DFT results

| compound | space group | method | result |
|---|---|---|---|
| SrPd2SbAs | I4/mmm | r2SCAN | ⟨V_Bader⟩(Sr) 19.0 Å³; ⟨V_Bader⟩(Pd) 21.5 Å³; ⟨V_Bader⟩(Sb) 26.5 Å³; ⟨V_Bader⟩(As) 20.9 Å³ |
| platinum gold germanide (Pt2AuGe4) | No. 12 | r2SCAN | ⟨V_Bader⟩(Pt) 21.0 Å³; ⟨V_Bader⟩(Au) 22.9 Å³; ⟨V_Bader⟩(Ge) 16.1 Å³ |
| scandium copper nitride (Sc3CuN) | No. 74 | r2SCAN | ⟨V_Bader⟩(Sc) 11.8 Å³; ⟨V_Bader⟩(Cu) 31.5 Å³; ⟨V_Bader⟩(N) 14.5 Å³ |
| CaNbSbO6 | No. 163 | r2SCAN | ⟨V_Bader⟩(Ca) 12.6 Å³; ⟨V_Bader⟩(Nb) 9.0 Å³; ⟨V_Bader⟩(Sb) 8.9 Å³; ⟨V_Bader⟩(O) 15.0 Å³ |
| Mg3Ir2Cu intermetallic | No. 65 | r2SCAN | ⟨V_Bader⟩(Mg) 5.0 Å³; ⟨V_Bader⟩(Ir) 27.4 Å³; ⟨V_Bader⟩(Cu) 18.8 Å³ |
| VFePdPt | I-4m2 | r2SCAN | ⟨V_Bader⟩(V) 9.9 Å³; ⟨V_Bader⟩(Fe) 11.3 Å³; ⟨V_Bader⟩(Pd) 16.0 Å³; ⟨V_Bader⟩(Pt) 19.1 Å³ |
| rubidium cerium cadmium sulfide (RbCeCdS3) | No. 63 | r2SCAN+rVV10 | ⟨V_Bader⟩(Rb) 28.7 Å³; ⟨V_Bader⟩(Ce) 20.3 Å³; ⟨V_Bader⟩(Cd) 19.1 Å³; ⟨V_Bader⟩(S) 34.0 Å³ |
| MgAgAl | Amm2 | r2SCAN | ⟨V_Bader⟩(Mg) 7.0 Å³; ⟨V_Bader⟩(Ag) 28.6 Å³; ⟨V_Bader⟩(Al) 18.9 Å³ |
| La2Pd4AlSn3 intermetallic | No. 115 | r2SCAN | ⟨V_Bader⟩(La) 23.2 Å³; ⟨V_Bader⟩(Pd) 23.8 Å³; ⟨V_Bader⟩(Al) 11.9 Å³; ⟨V_Bader⟩(Sn) 22.2 Å³ |
| SrCuAu2 intermetallic | No. 166 | r2SCAN | ⟨V_Bader⟩(Sr) 19.6 Å³; ⟨V_Bader⟩(Cu) 16.0 Å³; ⟨V_Bader⟩(Au) 27.5 Å³ |
| magnesium tin germanide (Mg6Sn2Ge) | No. 164 | r2SCAN | ⟨V_Bader⟩(Mg) 7.9 Å³; ⟨V_Bader⟩(Sn) 59.1 Å³; ⟨V_Bader⟩(Ge) 53.5 Å³ |
| rubidium thallium gallium bromide (Rb2TlGaBr4) | No. 10 | r2SCAN+rVV10 | ⟨V_Bader⟩(Rb) 29.0 Å³; ⟨V_Bader⟩(Tl) 33.0 Å³; ⟨V_Bader⟩(Ga) 26.5 Å³; ⟨V_Bader⟩(Br) 43.4 Å³ |